Formula  Space group  System  Functional  Result
La5NiTe2  Pbam  -  r2SCAN+rVV10  Drude plasma energy ħΩ_p 1.77 eV; rms electron group velocity at EF 1.99 ×10⁵ m/s; bulk resistivity × electron mean free path 33.3 ×10⁻¹⁶ Ω m²; lowest plasma frequency ωp 1.46 eV; maximum plasma frequency 2.19 eV; ρλ along the most favorable axis 23.5 ×10⁻¹⁶ Ω m²
Ba3Ag2In9  Immm, #71  -  r2SCAN meta-GGA  bare conduction-electron plasma energy Ep 2.99 eV; smallest principal Drude plasma energy ħω_p 2.48 eV; lowest volume plasmon energy Ep 10.34 eV; Q_LSP (−ε′/ε″) at 633 nm 0.20; solar absorptance αs (opaque) 37 %; fraction of daylight transmitted by a 10-nm-thick film 19 %
LaIr2P  P6222  -  r2SCAN meta-GGA  closest Ir–P contact distance 2.30 Å; closest La–Ir contact distance 3.08 Å
Mg3PtAu  Fmmm  -  r2SCAN meta-GGA  N(EF) with SOC 0.36 per eV per atom
Cu2ZnSiTeS3  Cm, #8  -  r2SCAN meta-GGA  centroid of the occupied Te 5s PDOS (E_VBM = 0) -11.77 eV; per-atom electron population of the occupied Te(5p) states 4.7; centroid of the occupied Te 5p PDOS (E_VBM = 0) -3.22 eV; per-atom electron population of the occupied S(3p) states 4.9; centroid of the occupied S 3p PDOS (E_VBM = 0) -4.56 eV
SrNi2P  R-3m, #166  -  r2SCAN meta-GGA  mean imaginary dielectric constant ε₂ due to interband transitions at wavelengths of 800 to 2500 nm 9.3
RbLiTiO3  Cmcm  -  r2SCAN meta-GGA  mean Bader charge on rubidium atoms 0.82 e; mean Bader charge on lithium atoms 0.91 e; mean Bader charge on titanium atoms 2.21 e; mean Bader charge on oxygen atoms -1.31 e
PtBr3  R-3  -  r2SCAN+rVV10  K0 24 GPa
Gd2CoGa8  P4/mmm, #123  155Gd Mössbauer spectrum  r2SCAN meta-GGA  Gd isomer shift relative to the SmPd3 source 0.54 mm/s; gadolinium nuclear quadrupole coupling e²Qq 0.15 mm/s; electric field gradient Vzz at Gd 0.33 ×10²¹ V/m²; (Vxx − Vyy)/Vzz at the Gd site 0.98
LaZn10Al2  Fmmm  -  r2SCAN meta-GGA  per-atom electron population of the occupied Al(3p) states 3.1; centre of gravity of the occupied Al 3p states with respect to the Fermi energy -4.19 eV
CaYIn  P3m1  -  r2SCAN meta-GGA  mean Bader charge on calcium atoms 1.24 e; mean Bader charge on yttrium atoms 1.28 e; mean Bader charge on indium atoms -2.52 e
CuMn2Br5  Cm, #8  -  r2SCAN+U+rVV10  average electron effective mass 0.56 m_0
AcPuO5  Immm, #71  -  HSE06 hybrid DFT  calculated minimum direct energy gap 3.06 eV
NaMn3V4O12  C2/m, #12  -  r2SCAN+U  net spin moment 0.90 μB per atom
A-site-ordered perovskite PrCu3Mn4O12  -  -  r2SCAN+U  wavelength of the dip in reflectivity 610 nm; R at the reflectance dip 21 %
Cs2Sr(N3)4  Cmcm, #63  -  r2SCAN meta-GGA  E(VB) − E(VB−1) 0.00 eV
Pd4Au3Ga  I4/mmm  -  r2SCAN meta-GGA  N(EF) with SOC 0.17 per eV per atom
MnAuZn6  P4/mmm, #123  -  r2SCAN meta-GGA  enthalpy of formation -0.11 eV atom⁻¹
Ta3Se4  P63/m  -  r2SCAN meta-GGA  mean imaginary dielectric constant ε₂ due to interband transitions at wavelengths of 800 to 2500 nm 5.4
CaRu2Zn3  P6/mmm, #191  -  r2SCAN meta-GGA  real part ε1 of the complex permittivity for 633 nm light -3.5; imaginary part of the dielectric function at 633 nm 16
CuSc5S8  F-43m  -  r2SCAN meta-GGA  closest Cu–S contact distance 2.35 Å; closest Sc–S contact distance 2.44 Å
CaPdGa5  P4/mmm, #123  -  r2SCAN meta-GGA  bare conduction-electron plasma energy Ep 5.95 eV; smallest principal Drude plasma energy ħω_p 5.31 eV; lowest volume plasmon energy Ep 13.68 eV; Q_LSP (−ε′/ε″) at 633 nm 0.52; solar absorptance αs (opaque) 29 %; fraction of daylight transmitted by a 10-nm-thick film 17 %
BiPtTe  P2_13, #198  -  r2SCAN+rVV10  orbital-resolved DOS at EF for Bi 6s (eV⁻¹ per Bi atom) 0.084; orbital-resolved DOS at EF for Bi 6p (eV⁻¹ per Bi atom) 0.28; orbital-resolved DOS at EF for Pt 5d (eV⁻¹ per Pt atom) 0.44; orbital-resolved DOS at EF for Te 5s (eV⁻¹ per Te atom) 0.042; orbital-resolved DOS at EF for Te 5p (eV⁻¹ per Te atom) 0.46
MgRhP  Pnma  -  r2SCAN meta-GGA  perceptual lightness L* 69; CIELAB a* 5; colour coordinate b* 1; CIELAB chroma C* 5
ordered NaBr0.5Cl0.5  R-3m, #166  -  r2SCAN meta-GGA  E(VB) − E(VB−1) 0.00 eV
AgScTe2  P-42_1m, #113  -  r2SCAN+rVV10  hull distance 18 meV/atom; E_coh per atom 4.01 eV atom⁻¹; D_calc 6.42 g/cm^3; formation energy per atom including spin-orbit coupling -0.906 eV atom⁻¹
C5H9N3  P21/c  -  HSE06 hybrid DFT  calculated minimum direct energy gap 6.07 eV; calculated E_gap with SO coupling 6.05 eV
W5Sb4  I4/m, #87  -  r2SCAN meta-GGA  wavelength of the dip in reflectivity 490 nm; R at the reflectance dip 42 %
Tl4CrSe4  C2/m, #12  -  r2SCAN+rVV10  Cr spin moment magnitude (with SOC) 2.90 Bohr magnetons; total spin magnetization with SOC 2.57 μB per formula unit
CdMnBr4  R-3m, #166  -  r2SCAN+U+rVV10  ratio of bulk modulus to shear modulus 1.99; longitudinal sound velocity vL 2.74 km/s; speed of sound (transverse waves) 1.50 km/s; Debye sound velocity vD 1.67 km/s; characteristic Debye temperature Θ 164 K; κph,min 0.35 W/(m·K)
C16H28CoN2O8  P-1, #2  -  r2SCAN+rVV10  electron density-of-states effective mass 18 m_0; electron effective density of states (Nc) at room temperature 1.8e+21 per cm³; energy separation to the next conduction band of the same spin 0.88 eV; ΔE from CBM to opposite-spin CBM 2.49 eV; effective hole mass 19 m_0; DOS effective mass m*_DOS (holes) 7.0 m_0
Ca2LaAgTe4  P2/m  -  r2SCAN+rVV10  electron effective mass along [101] 0.30 m_0; conduction-band effective mass along b 0.31 m_0; electron effective mass along [10−1] 7.5 m_0